Simulation summary

crystal, space group, system, functional, remark, result
GeSiC2, R3m, +1.2% shear strain between [1-100] and [0001], WC, -, energy relative to the unstrained cell 0.572 meV/atom; shear stress 1.295 GPa
MnPd2Pb, Fm-3m, +2.4% biaxial strain in the (001) plane, PBEsol, doubtful, energy relative to the unstrained cell 2.151 meV/atom
GeS2, P3121, "+1.5% equibiaxial strain in (0001), other strain components zero", r2SCAN, -, "energy relative to the unstrained cell 2.172 meV/atom; mean in-plane stress, positive in tension 0.960 GPa"
GaScYN3, P3m1, uniaxial strain ∥ [1-100]: +0.5%, PET-OMat-S (machine-learned potential), -, "energy relative to the unstrained cell 0.087 meV/atom; uniaxial stress, positive in tension 0.473 GPa"
ordered Ga0.5Al0.5P, P-4m2, uniaxial strain ∥ [100]: +3%, GFN1-xTB (tight binding), -, "energy relative to the unstrained cell 5.873 meV/atom; uniaxial stress, positive in tension 2.824 GPa"
GeSi10C, P3m1, -2% (0001) biaxial strain, LAK, -, "energy relative to the unstrained cell 11.45 meV/atom; mean in-plane stress, positive in tension -4.953 GPa"
cristobalite-type PNO, I212121, -2% (010) biaxial strain, PET-MAD-S 1.6 (machine-learned potential), -, "energy relative to the unstrained cell 5.867 meV/atom; mean in-plane stress, positive in tension -3.983 GPa"
gamma-TeO2, -, +1.5% [010]/[001] shear strain, LDA, doubtful: it relaxed to a cell whose proportions differ from the given one's by over 8%, energy relative to the unstrained cell 0.616 meV/atom; shear stress 0.883 GPa
ordered Sr0.5Ca0.5ZnCl4, I-4, +3.6% [001]/[110] shear strain, MACE-MPA-0+D3(BJ) (machine-learned potential), -, energy relative to the unstrained cell 1.049 meV/atom; shear stress 0.380 GPa
Y2La2O4TeSe, Amm2, "+2% equibiaxial strain in (001), other strain components zero", MACE-MPA-0+D3(BJ) (machine-learned potential), -, "energy relative to the unstrained cell 10.32 meV/atom; mean in-plane stress, positive in tension 4.054 GPa"
4H-ZnS, -, "[11-20] axis strained by +2.4%, remaining dimensions unchanged", vdW-DF3-opt2, -, "energy relative to the unstrained cell 3.131 meV/atom; uniaxial stress, positive in tension 2.781 GPa"
Ge2Sn4Se5Te, P3m1, -1% (11-20) biaxial strain, SevenNet-l3i5 (machine-learned potential), -, "energy relative to the unstrained cell 1.070 meV/atom; mean in-plane stress, positive in tension -0.634 GPa"
Ga2SeS, P3m1, +0.5% uniaxial strain along [1-100], r²SCAN+D4, -, "energy relative to the unstrained cell 0.184 meV/atom; uniaxial stress, positive in tension 0.508 GPa"
CdGaSbS, R3m, -1.6% biaxial strain in the (11-20) plane, PBEsol, -, "energy relative to the unstrained cell 5.548 meV/atom; mean in-plane stress, positive in tension -1.745 GPa"
Al2ScN3, I-4m2, uniaxial strain ∥ [001]: +2%, SevenNet-0 (machine-learned potential), -, "energy relative to the unstrained cell 1.743 meV/atom; uniaxial stress, positive in tension 2.475 GPa"
In4NSbPAs, Cm, "+1.5% uniaxial strain along [010], other dimensions held", optB88-vdW, -, "energy relative to the unstrained cell 1.452 meV/atom; uniaxial stress, positive in tension 1.145 GPa"
GaAgO2, I-42d, uniaxial strain ∥ [110]: -1.2%, SevenNet-0 (machine-learned potential), -, "energy relative to the unstrained cell 0.450 meV/atom; uniaxial stress, positive in tension -0.853 GPa"
ordered In2Sb0.5P0.5Bi, I-4, +2% (001) biaxial strain, MACE-MPA-0 (machine-learned potential), -, "energy relative to the unstrained cell 3.380 meV/atom; mean in-plane stress, positive in tension 0.777 GPa"
In2Ba3O6, I4/mmm, +1% (110) biaxial strain, PBEsol, -, "energy relative to the unstrained cell 2.015 meV/atom; mean in-plane stress, positive in tension 1.866 GPa"
wurtzite BeTe, P63mc, "+1.5% equibiaxial strain in (11-20), other strain components zero", WC, -, "energy relative to the unstrained cell 4.117 meV/atom; mean in-plane stress, positive in tension 2.139 GPa"
ordered Cu2HgSi0.5Ge0.5S4, Pm, uniaxial strain ∥ [100]: -1%, PBEsol, -, "energy relative to the unstrained cell 0.745 meV/atom; uniaxial stress, positive in tension -1.250 GPa"
ordered CuIn0.5Ga0.5Te2, I-42m, +0.5% (001) biaxial strain, r²SCAN+D3(BJ)-ATM+SOC, -, "energy relative to the unstrained cell 0.301 meV/atom; mean in-plane stress, positive in tension 0.334 GPa"
Al3CoTa2, R-3m, uniaxial strain ∥ [11-20]: +1%, EAM (force field), doubtful: it relaxed to a cell whose proportions differ from the given one's by over 8%, "energy relative to the unstrained cell 0.466 meV/atom; uniaxial stress, positive in tension 0.930 GPa"
B5N3PAs, Imm2, +2.25% [001]/[100] shear strain, PET-OMAD-S (machine-learned potential), -, energy relative to the unstrained cell 2.827 meV/atom; shear stress 4.920 GPa
MgLi2Br4, Cmmm, +0.75% [100]/[001] shear strain, r2SCAN, -, energy relative to the unstrained cell 0.043 meV/atom; shear stress 0.078 GPa
GaK4Br5, I4, +2% (001) biaxial strain, LDA, -, "energy relative to the unstrained cell 3.354 meV/atom; mean in-plane stress, positive in tension 1.003 GPa"
half-Heusler PtHfGe, -, uniaxial strain ∥ [001]: +3.6%, r2SCAN, -, "energy relative to the unstrained cell 9.586 meV/atom; uniaxial stress, positive in tension 4.412 GPa"
Ga5P2As2Sb, R3m, +1% biaxial strain in the (10-10) plane, GFN1-xTB (tight binding), -, "energy relative to the unstrained cell 1.522 meV/atom; mean in-plane stress, positive in tension 1.053 GPa"
wurtzite InN, P63mc, +3% shear strain between [1-100] and [0001], GFN1-xTB (tight binding), -, energy relative to the unstrained cell 1.122 meV/atom; shear stress 0.687 GPa
orthorhombic PbCsBr3, -, uniaxial strain ∥ [100]: +2.4%, r2SCAN, -, "energy relative to the unstrained cell 0.753 meV/atom; uniaxial stress, positive in tension 0.247 GPa"
SnZnCu2Se4, I-42m, -1% (110) biaxial strain, PBEsol, -, "energy relative to the unstrained cell 1.573 meV/atom; mean in-plane stress, positive in tension -1.117 GPa"
Ta3NbCo4Ge4, P-43m, +1% uniaxial strain along [110], SG4, -, "energy relative to the unstrained cell 1.257 meV/atom; uniaxial stress, positive in tension 2.792 GPa"